First-principles data

S in fcc Rh (at the Σ5 (001) twist GB), occupying Rh lattice sites, 2.77 solutes per nm²; LAK + Landauer transport (remark: the same calculation in r2SCAN missed its lab check on pure metals' clean boundaries; the solute changed the boundary's structure; may not be converged); impurity-induced excess boundary resistance (resistance × area): 0.169 fΩ m²; ASR (area-specific resistance): 0.544 fΩ m²; 1 − T̄ (T̄ = mean electron transmission probability): 56.6 %; Landauer conductance per unit area: 1.041 ×10¹⁵ S/m²
chlorine at the Σ5 [001](310) symmetrical tilt grain boundary in fcc copper, occupying Cu lattice sites, 4.95 solutes per nm²; PBEsol + Landauer transport (remark: the same calculation in r2SCAN missed its lab check on pure metals' clean boundaries; the solute changed the boundary's structure); impurity-induced excess boundary resistance (resistance × area): 0.664 fΩ m²; ASR (area-specific resistance): 0.816 fΩ m²; 1 − T̄ (T̄ = mean electron transmission probability): 48.4 %; Landauer conductance per unit area: 0.5926 ×10¹⁵ S/m²
B-decorated (001) Σ5 twist GB in BCC Mo, interstitial solute, 2.01×10¹⁴ atoms/cm²; PBEsol + Landauer transport (remark: the same calculation in r2SCAN missed its lab check on pure metals' clean boundaries; may not be converged); impurity-induced excess boundary resistance (resistance × area): 0.16 fΩ m²; ASR (area-specific resistance): 1.23 fΩ m²; 1 − T̄ (T̄ = mean electron transmission probability): 61.1 %; Landauer conductance per unit area: 0.4957 ×10¹⁵ S/m²
interstitial C solute at the asymmetric Σ75 CSL boundary (3 -4 0)/(2 -11 10) (misorientation angle 52.2°) in CsCl-structure NiAl, stability rank 1 (of 108 sites, from the most stable down) by ML interatomic potential, 0.81 solute atoms per nm² of area; r²SCAN + Landauer transport (remark: this method missed its lab check on pure metals' clean boundaries; may depend on the cell's size; may not be converged); impurity-induced excess boundary resistance (resistance × area): 0.052 fΩ m²; ASR (area-specific resistance): 0.775 fΩ m²; 1 − T̄ for electrons incident from the (3 -4 0) grain (T̄ = mean transmission probability): 44.1 %; 1 − T̄ for electrons incident from the (2 -11 10) grain (T̄ = mean transmission probability): 44.6 %; Landauer conductance per unit area: 0.5730 ×10¹⁵ S/m²
Mn-decorated (11-23)[1-100] symmetric tilt grain boundary in hcp Ru, occupying Ru lattice sites, 3.63 solutes per nm²; LDA + Landauer transport (remark: the same calculation in r2SCAN missed its lab check on pure metals' clean boundaries; what a magnetic solute adds depends strongly on the functional; may not be converged); impurity-induced excess boundary resistance (resistance × area): -0.020 fΩ m²; ASR (area-specific resistance): 0.624 fΩ m²; 1 − T̄ (T̄ = mean electron transmission probability): 52.0 %; Landauer conductance per unit area: 0.8337 ×10¹⁵ S/m²
Σ3 (112)[1-10] symmetric tilt grain boundary of CsCl-structured RuAl with substitutional Mo on Al sites, 4.59 solute atoms/nm²; PBEsol + Landauer transport (remark: the same calculation in r2SCAN missed its lab check on pure metals' clean boundaries; may not be converged); impurity-induced excess boundary resistance (resistance × area): 0.585 fΩ m²; ASR (area-specific resistance): 1.21 fΩ m²; 1 − T̄ (T̄ = mean electron transmission probability): 62.3 %; Landauer conductance per unit area: 0.5160 ×10¹⁵ S/m²